m-ZrO₂, Ge dopant on a Zr site, charge state 0 by r2SCAN -> Bader charge of Zr (one atom 3.4 Å from the defect's centre) 2.67 e, Bader charge of Zr (one atom 3.5 Å from the defect's centre) 2.66 e, Bader charge of O (one atom 3.6 Å from the defect's centre) -1.30 e, Bader charge of Zr (mean over 2 atoms 3.6 Å from the defect's centre) 2.67 e, Bader charge of O (one atom 3.7 Å from the defect's centre) -1.30 e, Bader charge of Zr (one atom 3.7 Å from the defect's centre) 2.67 e
amorphous SiO₂ surface at a coverage of 4.1 OH per nm², Zr atom (in C7H11NZr; bonded to N and 5 C, and to 2 O of the surface) of the adsorbed product of the step O-H* + O-Zr(C5H5)(NMe2)2* → (O)2Zr(C5H5)(NMe2)* + HNMe2 (earlier: ZrCp(NMe2)3 binds at O-H and loses NMe2 as HNMe2), adsorbate coverage of 0.69 per nm² by r2SCAN on r2SCAN+rVV10 geometries (remark: one small patch, and a learned potential made the glass; the surface is metastable, as it has a lower form; the product may have lower forms) -> Bader charge of Zr (ground state) 2.42 e, Bader charge of Zr (with the core hole, counting its charge) 2.34 e, adsorbate's gain of Bader electrons with the core hole (which overstates the charge transfer) 0.37